Relaxed structures from a DFT study of Fe on Zr's site at the prismatic ⟨a⟩ edge dislocation in Zr (P63/mmc)

They can include metastable forms and reference structures, such as a clean host or a free molecule. Learned potentials proposed many of the starting structures, and made any amorphous part.

The defect in the dipole's cell (FeZr647), relaxed in PBEsol with the first 428 atoms held:
648
Lattice="42.8226 0 0 1.4974 33.2304 0 0 0 10.2462" pbc="T T T"
Zr 22.397 1.718 0.001
Zr 19.105 1.843 0.001
Zr 2.595 1.905 0.001
Zr 5.899 1.98 0.001
Zr 9.207 1.999 0
Zr 12.515 1.992 0
Zr 15.815 1.95 0.001
Zr 24.057 4.397 0.002
Zr 40.414 4.427 0.001
Zr 20.778 4.509 0.001
Zr 0.894 4.551 0.001
Zr 17.471 4.646 0.001
Zr 4.231 4.682 0.001
Zr 7.544 4.727 0
Zr 10.853 4.735 0
Zr 14.162 4.714 0.001
Zr 28.981 7.032 0.002
Zr 32.212 7.011 0.002
Zr 35.45 7.041 0.002
Zr 25.745 7.098 0.002
Zr 38.702 7.116 0.001
Zr 22.488 7.199 0.002
Zr 41.988 7.227 0.001
Zr 19.185 7.325 0.002
Zr 2.51 7.369 0
Zr 5.886 7.537 -0.001
Zr 15.815 7.493 0.002
Zr 9.193 7.571 0
Zr 12.492 7.559 0
Zr 27.467 9.833 0.002
Zr 30.615 9.784 0.002
Zr 33.768 9.786 0.002
Zr 36.917 9.84 0.002
Zr 24.33 9.92 0.002
Zr 40.05 9.937 0.001
Zr 21.213 10.041 0.002
Zr 43.151 10.082 0
Zr 18.153 10.219 0.001
Zr 3.355 10.304 0
Zr 6.324 10.525 0
Zr 15.158 10.459 0
Zr 9.267 10.57 -0.001
Zr 12.204 10.558 0.001
Zr 29.077 12.608 0.002
Zr 32.178 12.577 0.002
Zr 35.278 12.61 0.002
Zr 25.98 12.685 0.002
Zr 38.373 12.695 0.002
Zr 22.896 12.801 0.002
Zr 41.447 12.831 0.001
Zr 1.659 13.036 0
Zr 19.847 12.976 0.001
Zr 4.687 13.236 0
Zr 16.818 13.181 0.001
Zr 7.727 13.33 0
Zr 10.751 13.344 0
Zr 13.777 13.309 0.001
Zr 27.572 15.465 0.002
Zr 24.507 15.57 0.001
Zr 39.818 15.588 0.002
Zr 21.46 15.733 0.001
Zr 42.86 15.772 0.001
Zr 18.414 15.911 0.001
Zr 3.085 15.954 0
Zr 15.351 16.044 0
Zr 6.154 16.076 0
Zr 9.221 16.135 0
Zr 12.281 16.124 0
Zr 23.054 18.491 0.001
Zr 1.485 18.677 0.001
Zr 19.999 18.65 0.001
Zr 4.565 18.797 0
Zr 16.923 18.771 0
Zr 7.654 18.88 0
Zr 10.747 18.906 0
Zr 13.839 18.861 0
Zr 21.606 21.376 0
Zr 2.952 21.513 0.001
Zr 18.519 21.497 0
Zr 6.061 21.604 0
Zr 12.302 21.647 0
Zr 15.416 21.59 0
Zr 9.18 21.653 0
Zr 20.145 24.205 0
Zr 4.434 24.31 0.001
Zr 17.028 24.303 0
Zr 7.579 24.374 0
Zr 10.735 24.395 0
Zr 13.888 24.37 0
Zr 18.805 26.991 0
Zr 5.873 27.066 0.001
Zr 9.109 27.109 0
Zr 12.341 27.111 0
Zr 15.57 27.069 0
Zr 20.538 29.638 0
Zr 4.163 29.723 0.001
Zr 17.263 29.738 0
Zr 7.441 29.791 0
Zr 10.717 29.817 0
Zr 13.992 29.8 0
Zr 22.217 32.285 0.001
Zr 2.478 32.367 0.001
Zr 18.929 32.405 0.001
Zr 5.774 32.464 0.001
Zr 9.064 32.509 0
Zr 12.359 32.514 0
Zr 15.648 32.483 0.001
Zr 20.722 0.927 2.562
Zr 0.959 1.019 2.562
Zr 17.437 1.04 2.562
Zr 4.252 1.104 2.562
Zr 7.548 1.144 2.562
Zr 10.858 1.146 2.562
Zr 14.158 1.115 2.562
Zr 22.4 3.577 2.563
Zr 42.074 3.641 2.563
Zr 19.111 3.702 2.562
Zr 2.565 3.772 2.562
Zr 5.868 3.815 2.562
Zr 9.192 3.811 2.562
Zr 12.52 3.81 2.562
Zr 15.829 3.793 2.562
Zr 24.126 6.227 2.563
Zr 27.36 6.154 2.563
Zr 37.06 6.177 2.563
Zr 20.871 6.325 2.563
Zr 40.314 6.259 2.563
Zr 0.78 6.364 2.562
Zr 4.149 6.444 2.561
Zr 7.514 6.436 2.561
Zr 10.855 6.436 2.562
Zr 14.204 6.439 2.563
Zr 17.565 6.43 2.563
Zr 32.183 8.837 2.564
Zr 25.886 8.916 2.563
Zr 29.029 8.854 2.564
Zr 35.339 8.866 2.564
Zr 38.481 8.937 2.563
Zr 22.765 9.011 2.563
Zr 41.598 9.038 2.562
Zr 19.672 9.122 2.563
Zr 1.852 9.156 2.561
Zr 7.788 9.242 2.561
Zr 10.742 9.245 2.56
Zr 13.693 9.245 2.559
Zr 4.849 9.253 2.56
Zr 16.643 9.253 2.563
Zr 27.494 11.63 2.563
Zr 30.61 11.58 2.564
Zr 33.733 11.583 2.563
Zr 36.851 11.641 2.563
Zr 24.39 11.719 2.563
Zr 39.957 11.738 2.563
Zr 21.299 11.835 2.563
Zr 43.042 11.869 2.562
Zr 3.256 12.031 2.561
Zr 18.245 11.991 2.562
Zr 6.252 12.135 2.561
Zr 9.245 12.12 2.561
Zr 12.247 12.128 2.562
Zr 15.234 12.129 2.562
Zr 32.161 14.324 2.564
Zr 25.983 14.445 2.563
Zr 29.068 14.361 2.563
Zr 35.254 14.362 2.564
Zr 38.341 14.453 2.564
Zr 22.905 14.56 2.562
Zr 41.419 14.58 2.563
Zr 19.847 14.716 2.562
Zr 1.649 14.751 2.562
Zr 4.686 14.91 2.562
Zr 16.806 14.877 2.562
Zr 7.721 14.977 2.562
Zr 10.741 14.984 2.562
Zr 13.764 14.97 2.562
Zr 24.488 17.296 2.563
Zr 21.44 17.472 2.562
Zr 42.862 17.494 2.562
Zr 18.396 17.64 2.562
Zr 3.083 17.668 2.562
Zr 6.146 17.778 2.561
Zr 9.209 17.829 2.561
Zr 12.265 17.821 2.561
Zr 15.333 17.754 2.562
Zr 23.052 20.226 2.562
Zr 20.008 20.408 2.561
Zr 16.929 20.532 2.562
Zr 4.534 20.555 2.562
Zr 7.631 20.631 2.562
Zr 13.832 20.615 2.561
Zr 10.731 20.654 2.562
Zr 21.695 23.168 2.561
Zr 18.584 23.295 2.561
Zr 6 23.404 2.562
Zr 12.303 23.443 2.561
Zr 15.45 23.387 2.561
Zr 9.15 23.45 2.561
Zr 20.449 26.014 2.561
Zr 4.234 26.131 2.562
Zr 17.187 26.119 2.561
Zr 7.483 26.199 2.562
Zr 10.718 26.221 2.562
Zr 13.95 26.192 2.561
Zr 18.88 28.819 2.561
Zr 5.808 28.908 2.562
Zr 15.611 28.906 2.561
Zr 9.079 28.956 2.562
Zr 12.346 28.957 2.561
Zr 20.542 31.496 2.562
Zr 4.143 31.59 2.562
Zr 17.265 31.596 2.562
Zr 7.425 31.656 2.562
Zr 10.708 31.683 2.562
Zr 13.991 31.662 2.562
Zr 22.397 1.718 5.124
Zr 19.105 1.843 5.124
Zr 2.595 1.905 5.124
Zr 5.899 1.98 5.124
Zr 9.207 1.999 5.123
Zr 12.515 1.992 5.123
Zr 15.815 1.95 5.124
Zr 24.057 4.397 5.125
Zr 40.414 4.427 5.124
Zr 20.778 4.509 5.124
Zr 0.894 4.551 5.124
Zr 17.471 4.646 5.124
Zr 4.231 4.682 5.124
Zr 7.544 4.728 5.123
Zr 10.853 4.735 5.123
Zr 14.162 4.714 5.124
Zr 28.981 7.032 5.125
Zr 32.212 7.011 5.125
Zr 35.45 7.041 5.125
Zr 25.745 7.098 5.125
Zr 38.702 7.116 5.125
Zr 22.489 7.199 5.125
Zr 41.988 7.227 5.124
Zr 19.185 7.325 5.125
Zr 2.51 7.369 5.123
Zr 5.886 7.537 5.122
Zr 15.815 7.493 5.125
Zr 9.193 7.571 5.123
Zr 12.492 7.559 5.123
Zr 27.467 9.833 5.125
Zr 30.615 9.784 5.125
Zr 33.768 9.786 5.125
Zr 36.917 9.84 5.125
Zr 24.33 9.92 5.125
Zr 40.05 9.937 5.124
Zr 21.213 10.041 5.125
Zr 43.151 10.082 5.123
Zr 18.153 10.219 5.124
Zr 3.355 10.304 5.123
Zr 6.324 10.525 5.123
Zr 15.158 10.459 5.123
Zr 9.267 10.57 5.123
Zr 12.204 10.558 5.124
Zr 29.077 12.608 5.125
Zr 32.178 12.577 5.125
Zr 35.278 12.609 5.125
Zr 25.98 12.685 5.125
Zr 38.373 12.694 5.125
Zr 22.896 12.801 5.125
Zr 41.447 12.831 5.124
Zr 1.659 13.036 5.123
Zr 19.847 12.975 5.125
Zr 4.687 13.236 5.123
Zr 16.818 13.181 5.124
Zr 7.727 13.33 5.123
Zr 10.75 13.344 5.123
Zr 13.776 13.309 5.124
Zr 27.572 15.465 5.125
Zr 24.507 15.57 5.124
Zr 39.818 15.588 5.125
Zr 21.46 15.733 5.124
Zr 42.86 15.772 5.124
Zr 18.414 15.911 5.124
Zr 3.085 15.954 5.123
Zr 15.351 16.044 5.124
Zr 6.154 16.076 5.123
Zr 9.221 16.135 5.123
Zr 12.281 16.124 5.123
Zr 23.054 18.491 5.124
Zr 1.485 18.677 5.124
Zr 19.999 18.65 5.124
Zr 4.565 18.797 5.123
Zr 16.923 18.771 5.124
Zr 7.654 18.88 5.123
Zr 10.747 18.906 5.123
Zr 13.839 18.861 5.123
Zr 21.606 21.376 5.123
Zr 2.952 21.513 5.124
Zr 18.519 21.497 5.123
Zr 6.061 21.604 5.123
Zr 12.302 21.647 5.123
Zr 15.416 21.59 5.123
Zr 9.18 21.653 5.123
Zr 20.145 24.205 5.123
Zr 4.434 24.31 5.124
Zr 17.028 24.303 5.123
Zr 7.579 24.374 5.123
Zr 10.735 24.395 5.123
Zr 13.888 24.37 5.123
Zr 18.805 26.991 5.123
Zr 5.873 27.066 5.124
Zr 9.109 27.109 5.123
Zr 12.341 27.111 5.123
Zr 15.57 27.069 5.123
Zr 20.538 29.638 5.123
Zr 4.163 29.723 5.124
Zr 17.263 29.738 5.123
Zr 7.441 29.791 5.123
Zr 10.717 29.817 5.123
Zr 13.992 29.8 5.123
Zr 22.217 32.285 5.124
Zr 2.478 32.367 5.124
Zr 18.929 32.405 5.124
Zr 5.774 32.464 5.124
Zr 9.064 32.509 5.124
Zr 12.359 32.514 5.123
Zr 15.648 32.483 5.124
Zr 20.722 0.927 7.685
Zr 0.959 1.019 7.685
Zr 17.437 1.04 7.685
Zr 4.252 1.104 7.685
Zr 7.547 1.144 7.685
Zr 10.857 1.146 7.685
Zr 14.158 1.115 7.685
Zr 22.4 3.577 7.686
Zr 42.074 3.641 7.686
Zr 19.111 3.702 7.685
Zr 2.565 3.772 7.686
Zr 5.868 3.815 7.685
Zr 9.192 3.811 7.685
Zr 12.52 3.81 7.685
Zr 15.829 3.793 7.685
Zr 24.126 6.227 7.686
Zr 27.36 6.154 7.686
Zr 37.06 6.177 7.686
Zr 20.871 6.325 7.686
Zr 40.314 6.259 7.686
Zr 0.78 6.364 7.685
Zr 4.149 6.444 7.684
Zr 7.513 6.436 7.684
Zr 10.855 6.436 7.685
Zr 14.203 6.439 7.686
Zr 17.565 6.43 7.686
Zr 32.183 8.837 7.687
Zr 25.886 8.916 7.686
Zr 29.029 8.854 7.687
Zr 35.339 8.866 7.687
Zr 38.481 8.937 7.686
Zr 22.765 9.011 7.686
Zr 41.598 9.038 7.685
Zr 19.672 9.122 7.686
Zr 1.852 9.156 7.684
Zr 7.788 9.242 7.684
Zr 10.742 9.245 7.683
Zr 13.693 9.245 7.682
Zr 4.849 9.253 7.683
Zr 16.643 9.253 7.686
Zr 27.495 11.63 7.686
Zr 30.61 11.58 7.687
Zr 33.733 11.583 7.687
Zr 36.851 11.641 7.686
Zr 24.39 11.719 7.686
Zr 39.957 11.738 7.686
Zr 21.299 11.835 7.686
Zr 43.042 11.869 7.685
Zr 3.256 12.031 7.684
Zr 18.245 11.991 7.685
Zr 6.252 12.135 7.684
Zr 9.245 12.12 7.684
Zr 12.247 12.129 7.685
Zr 15.234 12.129 7.685
Zr 32.161 14.324 7.687
Zr 25.983 14.445 7.686
Zr 29.068 14.36 7.687
Zr 35.254 14.362 7.687
Zr 38.341 14.453 7.687
Zr 22.905 14.56 7.686
Zr 41.419 14.58 7.686
Zr 19.847 14.716 7.685
Zr 1.649 14.751 7.685
Zr 4.686 14.91 7.685
Zr 16.806 14.877 7.685
Zr 7.721 14.977 7.685
Zr 10.741 14.984 7.685
Zr 13.764 14.969 7.685
Zr 24.488 17.296 7.686
Zr 21.44 17.472 7.685
Zr 42.862 17.494 7.685
Zr 18.396 17.64 7.685
Zr 3.083 17.668 7.685
Zr 6.146 17.778 7.684
Zr 9.209 17.829 7.684
Zr 12.265 17.821 7.684
Zr 15.333 17.754 7.685
Zr 23.052 20.226 7.685
Zr 20.008 20.408 7.684
Zr 16.929 20.532 7.684
Zr 4.534 20.555 7.685
Zr 7.631 20.631 7.685
Zr 13.832 20.615 7.684
Zr 10.731 20.654 7.685
Zr 21.695 23.168 7.684
Zr 18.584 23.295 7.684
Zr 6 23.404 7.685
Zr 12.303 23.443 7.684
Zr 15.45 23.387 7.684
Zr 9.15 23.45 7.684
Zr 20.449 26.014 7.684
Zr 4.234 26.131 7.685
Zr 17.187 26.119 7.684
Zr 7.483 26.199 7.685
Zr 10.719 26.221 7.684
Zr 13.95 26.192 7.684
Zr 18.88 28.819 7.685
Zr 5.808 28.908 7.685
Zr 15.611 28.906 7.684
Zr 9.079 28.956 7.684
Zr 12.346 28.957 7.685
Zr 20.542 31.496 7.685
Zr 4.143 31.59 7.685
Zr 17.265 31.596 7.685
Zr 7.425 31.656 7.685
Zr 10.708 31.683 7.685
Zr 13.991 31.662 7.685
Zr 32.226 1.495 0.012
Zr 42.101 1.768 -0.001
Zr 27.326 4.311 -0.001
Zr 30.592 4.251 0.004
Zr 33.851 4.26 0.004
Zr 26.101 18.337 0.001
Zr 29.152 18.251 0.025
Zr 38.2 18.335 0.03
Zr 30.711 21.058 0.042
Zr 36.591 21.069 0.029
Zr 24.668 21.215 0
Zr 42.669 21.387 0.007
Zr 26.366 23.987 0.032
Zr 23.275 24.079 0.002
Zr 40.959 24.102 0.029
Zr 25.338 26.783 0.014
Zr 22.056 26.878 0.004
Zr 42.15 26.869 0.026
Zr 2.617 26.977 0.004
Zr 27.071 29.415 0.005
Zr 23.802 29.515 0.002
Zr 40.393 29.464 0.003
Zr 43.7 29.604 0.003
Zr 32.051 32.02 0.002
Zr 35.409 32.036 0.002
Zr 29.367 23.916 0.198
Zr 37.911 23.947 0.19
Zr 32.101 26.758 0.153
Zr 35.355 26.764 0.153
Zr 33.655 21.328 0.367
Zr 23.996 0.819 2.562
Zr 27.246 0.772 2.562
Zr 30.526 0.751 2.562
Zr 33.931 0.767 2.563
Zr 37.214 0.814 2.563
Zr 40.481 0.891 2.562
Zr 28.926 3.435 2.563
Zr 32.219 3.412 2.563
Zr 25.661 3.494 2.563
Zr 35.515 3.46 2.563
Zr 38.791 3.538 2.563
Zr 30.589 6.114 2.563
Zr 33.821 6.124 2.563
Zr 33.684 17.032 2.564
Zr 30.628 17.074 2.563
Zr 36.743 17.143 2.564
Zr 27.558 17.193 2.563
Zr 39.817 17.318 2.563
Zr 32.133 19.751 2.563
Zr 35.199 19.782 2.563
Zr 29.167 19.985 2.563
Zr 26.128 20.056 2.562
Zr 38.171 20.104 2.563
Zr 41.186 20.239 2.563
Zr 1.434 20.431 2.563
Zr 31.389 22.667 2.563
Zr 35.986 22.687 2.563
Zr 27.951 22.752 2.562
Zr 39.393 22.9 2.563
Zr 24.833 22.976 2.562
Zr 42.505 23.181 2.563
Zr 2.83 23.316 2.563
Zr 33.686 24.869 2.563
Zr 27.132 25.752 2.562
Zr 30.426 25.784 2.562
Zr 37.006 25.835 2.563
Zr 23.738 25.87 2.561
Zr 40.338 25.878 2.563
Zr 43.77 26.009 2.563
Fe 33.756 27.102 2.562
Zr 28.727 28.531 2.562
Zr 25.433 28.591 2.562
Zr 38.748 28.578 2.562
Zr 22.151 28.701 2.562
Zr 42.06 28.713 2.562
Zr 2.531 28.818 2.562
Zr 32.052 28.838 2.562
Zr 35.431 28.845 2.564
Zr 27.088 31.291 2.563
Zr 30.314 31.304 2.562
Zr 37.154 31.336 2.563
Zr 23.819 31.378 2.562
Zr 33.737 31.419 2.562
Zr 40.379 31.363 2.562
Zr 43.679 31.486 2.562
Zr 33.655 21.329 4.758
Zr 29.367 23.915 4.928
Zr 37.912 23.946 4.938
Zr 32.102 26.759 4.972
Zr 35.354 26.764 4.974
Zr 28.935 1.546 5.13
Zr 32.226 1.495 5.114
Zr 25.659 1.631 5.127
Zr 35.52 1.568 5.131
Zr 38.809 1.665 5.128
Zr 42.101 1.768 5.126
Zr 27.326 4.311 5.127
Zr 30.593 4.252 5.123
Zr 33.85 4.259 5.123
Zr 37.128 4.332 5.127
Zr 30.636 15.399 5.13
Zr 33.695 15.385 5.131
Zr 36.758 15.46 5.129
Zr 32.184 18.205 5.136
Zr 35.158 18.224 5.135
Zr 26.102 18.336 5.125
Zr 29.152 18.251 5.101
Zr 38.2 18.334 5.096
Zr 41.244 18.509 5.128
Zr 30.711 21.059 5.084
Zr 36.591 21.069 5.098
Zr 24.668 21.215 5.125
Zr 42.669 21.387 5.119
Zr 26.366 23.986 5.092
Zr 23.276 24.079 5.121
Zr 40.959 24.102 5.098
Zr 1.269 24.206 5.13
Zr 28.688 26.725 5.128
Zr 38.794 26.741 5.14
Zr 25.336 26.783 5.11
Zr 22.056 26.878 5.12
Zr 42.15 26.869 5.099
Zr 2.618 26.977 5.12
Zr 27.071 29.414 5.12
Zr 30.327 29.377 5.137
Zr 33.736 29.364 5.137
Zr 37.137 29.393 5.138
Zr 23.802 29.515 5.123
Zr 40.394 29.463 5.123
Zr 43.7 29.604 5.123
Zr 32.051 32.021 5.123
Zr 35.409 32.035 5.124
Zr 28.743 32.112 5.133
Zr 38.717 32.146 5.135
Zr 25.485 32.176 5.128
Zr 41.994 32.228 5.127
Zr 27.691 21.102 5.158
Zr 39.615 21.23 5.179
Zr 32.163 23.981 5.428
Zr 35.122 23.982 5.446
Zr 27.274 0.745 7.685
Zr 30.576 0.694 7.686
Zr 33.878 0.71 7.686
Zr 24.005 0.814 7.685
Zr 37.182 0.789 7.686
Zr 40.47 0.884 7.686
Zr 28.946 3.42 7.686
Zr 32.218 3.386 7.686
Zr 35.493 3.445 7.686
Zr 25.671 3.486 7.686
Zr 38.781 3.53 7.686
Zr 30.593 6.107 7.686
Zr 33.818 6.116 7.686
Zr 30.614 17.114 7.686
Zr 33.685 17.106 7.686
Zr 27.561 17.179 7.686
Zr 36.759 17.176 7.687
Zr 39.811 17.299 7.686
Zr 29.172 19.898 7.685
Zr 32.205 19.851 7.686
Zr 35.122 19.865 7.688
Zr 38.169 19.973 7.686
Zr 26.098 20.055 7.685
Zr 41.233 20.251 7.686
Zr 1.445 20.447 7.686
Zr 33.64 22.522 7.686
Zr 30.645 22.554 7.686
Zr 36.66 22.601 7.686
Zr 27.831 22.89 7.685
Zr 24.825 22.999 7.684
Zr 39.448 23.121 7.687
Zr 42.503 23.184 7.686
Zr 2.842 23.314 7.686
Zr 30.405 25.674 7.685
Zr 37.012 25.692 7.686
Zr 26.999 25.786 7.685
Zr 33.712 25.825 7.687
Zr 23.718 25.89 7.685
Zr 40.541 25.92 7.685
Zr 43.79 26.036 7.685
Zr 28.706 28.492 7.685
Zr 31.991 28.507 7.685
Zr 35.467 28.522 7.685
Zr 25.417 28.583 7.685
Zr 38.76 28.556 7.686
Zr 22.145 28.703 7.684
Zr 42.081 28.705 7.686
Zr 2.543 28.823 7.685
Zr 30.39 31.234 7.686
Zr 33.73 31.228 7.686
Zr 27.108 31.265 7.685
Zr 37.067 31.264 7.686
Zr 40.363 31.34 7.685
Zr 23.82 31.376 7.685
Zr 43.679 31.485 7.685
Zr 32.162 23.98 9.944
Zr 35.122 23.98 9.927
Zr 28.935 1.546 10.241
Zr 25.659 1.631 10.244
Zr 35.52 1.568 10.242
Zr 38.809 1.665 10.244
Zr 37.128 4.332 10.245
Zr 30.637 15.399 10.243
Zr 33.694 15.385 10.243
Zr 36.758 15.46 10.245
Zr 32.184 18.205 10.235
Zr 35.158 18.224 10.239
Zr 41.244 18.508 10.244
Zr 27.691 21.102 10.212
Zr 39.616 21.23 10.194
Zr 1.269 24.206 10.242
Zr 28.688 26.725 10.242
Zr 38.795 26.741 10.231
Zr 30.327 29.377 10.234
Zr 33.738 29.363 10.234
Zr 37.137 29.393 10.233
Zr 28.742 32.112 10.239
Zr 38.717 32.146 10.236
Zr 25.485 32.176 10.244
Zr 41.994 32.228 10.245
